Calculated properties

free-standing (001) slab of monoclinic (P21/c) ZrO$_{2}$ with 6 cation layers, (2×1) slab cell, clean, 2 Sm-for-Zr substitution and 1 V_O per 54 Å² surface unit cell, dopants in the surface cation plane by r2SCAN+rVV10 (remark: not checked against measurements) => average bond-vector change from doping in cation layer 1, counting from the doped side 0.69 Å, average bond-vector change from doping in cation layer 2, counting from the doped side 0.30 Å, average bond-vector change from doping in cation layer 3, counting from the doped side 0.13 Å, average bond-vector change from doping in cation layer 4, counting from the doped side 0.07 Å, average bond-vector change from doping in cation layer 5, counting from the doped side 0.04 Å, average bond-vector change from doping in cation layer 6, counting from the doped side 0.04 Å